Calculated properties

HISS predicts that interstitial Cl in amorphous In-Ga-Zn oxide (In:Ga:Zn = 1:3:2) (mean over sites, Fermi level at the conduction band minimum, against ½Cl2) (remark: a learned potential made the glass; not checked against measurements) has a defect formation energy, q = -1 of -1.41 eV.
PBE0-D3(BJ)//ωB97X-D3(BJ) predicts that gas-phase PH(OH) fragmentation yielding PH and OH (remark: not checked against measurements) has a bond cleavage energy at 0 K of 3.74 eV.
r2SCAN ΔSCF on HSE06 geometries predicts that an Al atom (bonded to 5 O at 1.70 to 2.14 Å; 0.1 Å into the amorphous Al2O3 from the interface) in a stack of a-Al2O3/a-SiO2 stack (remark: atoms' shifts narrowly missed their lab check; one small model of the interface; the frozen core made Al's shifts 12% off in test molecules) has an aluminum 2p binding energy minus its average over the interior of the amorphous Al2O3 layer of 0.36 eV.
RPBE on rescaled r2SCAN geometries predicts that an extra O atom in amorphous Ta36Si14N50 (mean over cells, without zero-point energy) (remark: not checked against measurements; the glass itself settled at a site, which makes this unsure; a cell of the glass isn't fully settled; a learned potential made the glass) has a solution energy per atom at the most stable site relative to triplet O2 gas of -3.43 eV.